Computed values

PBEsol predicts that the band of the Si-O stretch of OH bonded to Hf and Si (mixed with the torsion of OH bonded to Si; 2 modes per cell) at the reacting site before the step Hf-O-H* + Hf(NMe2)4 → Hf-O-Hf(NMe2)3* + HNMe2 (earlier: HfCl4 binds at O-H and loses Cl as HCl, then H2O replaces the grafted group's Cl with OH, releasing HCl (three times)) on SiO₂(101) (α-cristobalite, 4.9 single silanols/nm²) (simulation cell of 1.6 nm²) (remark: not checked against measurements; rough, from few k-points) has an IR band intensity per simulation cell (sum over both field directions parallel to the surface) of 270 km/mol.